Simulation summary

formula & space group & case & functional & result \\
\hline
rhombohedral LiCrSe$_2$ & #166 & - & r²SCAN & computed energy gap 0.93 eV \\
Mn2Hf2CSi2 & I4/mmm & - & GGA-PBEsol & volume per atom 13.3 A^3/atom \\
rhombohedral SrZnO$_2$ & #166 & - & vdW-DF2 & lowest Γ-point phonon frequency excluding acoustic modes (imaginary reported as negative) 112.3 cm-1 \\
K4Ag3AuZr2S8 & C2 & +1.6% uniaxial strain along [001], other dimensions held & r²SCAN & effective mass of electrons 0.40 m_0 \\
orthorhombic Sr$_2$RhZn & #38 & - & GGA-PBEsol & enthalpy of formation -0.25 eV atom⁻¹ \\
monoclinic ScInCS & #10 & uniaxial strain ε = +1.5% along [001] & HSE & computed energy gap 0.00 eV \\
tetragonal WNbO$_4$ & #109 & at the lattice parameters of WVO$_4$ & r²SCAN & average nearest-neighbor distance ⟨d$_{NN}$⟩ 1.922 Å; avg. NN distance at the Nb site (6 neighbors) 2.011 Å \\
orthorhombic Mg$_3$MnO$_4$ & #65 & - & GGA-PBEsol & enthalpy of formation -2.36 eV atom⁻¹ \\